Simulation summary

According to r2SCAN+rVV10, the (121) surface of LaInSeS2 (Pnma) has an IP of 6.00 eV.
According to r2SCAN+U+rVV10, the (11-2) surface of strontium oxide SrO2 (P2/c) has a surface energy per unit area of 0.77 J m-2.
At the r2SCANh level, half-Heusler HoPdSb shows a crystal density of 9.41 g/cm³ and an energy relative to the most stable decomposition products of -178 meV per atom.
At the r2SCAN level, the strontium rhodium silicide SrRh4Si3 (P4/mmm) shows a crystal density of 7.27 g/cm³, an energy relative to the most stable decomposition products of 28 meV per atom, a crystal binding energy relative to isolated atoms of 5.59 eV atom⁻¹ and an electronic DOS g(EF) of 0.34 per eV per atom.